α-quartz SiO2(0001) with a geminal silanol density of 9.7 nm⁻², surface O atom (bonded to Si, and to Hf of the adsorbate; accepting an H bond from O; 0.4 Å above the adsorbate-free surface's top heavy atom) beside reacted HfCp(NMe2)3 (turned into C11H25HfN3 (with H2 from the slab, on O)), coverage 0.70 per nm² by r2SCAN ΔSCF on r2SCAN+rVV10 geometries (remark: its lab check passed, but had no case like this; other products may be lower) -> binding energy E_b of the oxygen 1s level with respect to the vacuum level of the surface without adsorbates (calibrated to one measured line) 536.53 eV, O 1s binding energy shift relative to the substrate peak -1.47 eV, initial-state part of BE(O 1s) − BE(substrate O 1s) -0.58 eV, relaxation contribution to the O 1s chemical shift with respect to the substrate peak -0.89 eV